Computed values

Calculations on a film with its surfaces parallel to the (110) planes of CaScAu4 (t ≈ 10 Å, outermost Au atoms replaced with Cu) with HISS yield a calculated band gap of 0.00 eV. With HSE12s, we obtain for cubic trivanadium silicide a calculated band gap of 0.00 eV. Measurements on it find a band gap of 0 eV (a metal, no gap). With HSEsol, we obtain for monoclinic Fe3Ni2Cu (space group C2) a calculated band gap of 0.00 eV. Calculations on the (10-10) surface of C14 YRu2 (film thickness 4.5 Å) with r2SCAN+SOC yield a calculated band gap of 0.00 eV. Experimentally, bulk YRu2 (C14, P63/mmc) has a band gap of 0 eV (a metal, no gap). Calculations on BaPdGeSi2 (space group I4mm) with r2SCAN+rVV10 yield a calculated band gap of 0.00 eV. With HSE12, we obtain for the (010) surface of orthorhombic V2TiO5 (space group Cmcm) (film thickness 9.6 Å) a calculated band gap of 2.82 eV. With r2SCAN+rVV10, we obtain for tetragonal WCr8 (space group I4/mmm) a calculated band gap of 0.00 eV. Calculations on the (11-20) surface of rhombohedral GaAlSe3 (space group R3c) (film thickness 6.4 Å) with HSE (remark: doubtful: the cells may differ in a second way, such as a distortion that only some of them made, so their differences needn't come from the stated change) yield a calculated band gap of 1.67 eV. With HISS, we obtain for the (010) surface of MgZn2Te3 (space group Cmc21) (11.4 Å film) a calculated band gap of 3.02 eV. With HSEsol, we obtain for the (10-11) surface of Ag4In (space group R-3m) (10.3 Å film) a calculated band gap of 0.00 eV. Calculations on a (100) film of Pt5Ag6 (about 9 Å thick ({211} on the underlying cubic axes), with Au for the outermost Pt) with HSE03 yield a calculated band gap of 0.00 eV. Calculations on the (001) surface of monoclinic K2SCl6 (space group C2/m) (film thickness 11.1 Å) with r²SCAN yield a calculated band gap of 2.37 eV. Calculations on tetragonal BaRhB (space group P4/nmm) with HSE yield a calculated band gap of 0.00 eV. With HISS, we obtain for monoclinic Na2ThAg2Se4 (space group C2/m) a calculated band gap of 2.35 eV. Calculations on triclinic Ca3Bi3As2PSeS2 (space group P1) with WC yield a calculated band gap of 0.96 eV. Calculations on a film with its surfaces parallel to the (100) planes of Au2Ag3 (t ≈ 10 Å, outermost Ag atoms replaced with Cd) with r²SCAN yield a calculated band gap of 0.00 eV. Calculations on the (110) surface of Rb2PbO3 (space group Pnma) (7.9 Å film) with HSE03 yield a calculated band gap of 2.94 eV. Calculations on the (101) surface of tetragonal FeIr3Ga2 (space group P4/mmm) (film thickness 8.5 Å) with optB88-vdW yield a calculated band gap of 0.00 eV. With r²SCAN, we obtain for the (010) surface of monoclinic ordered GaP0.75Sb0.25 (space group Cm) (film thickness 5.9 Å) a calculated band gap of 0.51 eV. Calculations on the (001) surface of monoclinic FrCdI3 (space group C2/m) (film thickness 6.1 Å) with HSE yield a calculated band gap of 4.42 eV. With HSE, we obtain for Zr2ZnIn (space group P4/mmm) a calculated band gap of 0.00 eV. Calculations on the (001) surface of rock salt potassium bromide (space group Fm-3m) (film thickness 16.4 Å) with PBEsol+D3(BJ) yield a calculated band gap of 4.81 eV. Experimentally, bulk KBr (Fm-3m) has a band gap of 7.4 eV. Calculations on the (001) surface of monoclinic RbNaCdO2 (space group C2/c) (film thickness 9.6 Å) with HSE yield a calculated band gap of 2.49 eV. Calculations on the (11-20) surface of trigonal Cs2NaFeH6 (space group P-3m1) (film thickness 12.3 Å) with HSEsol yield a calculated band gap of 2.24 eV. With DD-r2SCANH, we obtain for monoclinic silicon dioxide (space group C2/m) a calculated band gap of 9.88 eV. In the lab, SiO2 (phase not stated) shows a band gap of 9.0 eV (300 K). Calculations on the (100) surface of orthorhombic Cd4HgSeTe4 (space group Imm2) (film thickness 9.1 Å) with HSE yield a calculated band gap of 1.96 eV. With HSE, we obtain for the (010) surface of orthorhombic sodium peroxide (space group Immm) (film thickness 4.8 Å) a calculated band gap of 3.01 eV. Calculations on the (100) surface of KHI2 (space group I4/mcm) (11.8 Å film) with DFT-LDA yield a calculated band gap of 3.72 eV. Calculations on the (100) surface of tetragonal ordered Hf0.5Ti1.5P (space group I4mm) (film thickness 7.2 Å) with GGA-PBEsol yield a calculated band gap of 0.00 eV. With r2SCAN+SOC, we obtain for monoclinic Y2Sc4P2As3Sb (space group Cm) a calculated band gap of 0.00 eV. Calculations on the (10-11) surface of rhombohedral RhPt2Sn4 (space group R-3m) (film thickness 7.2 Å) with r2SCAN+SOC yield a calculated band gap of 0.00 eV. With HSE12, we obtain for hexagonal Sc3PtGa2Al3 (space group P-62m) a calculated band gap of 0.00 eV.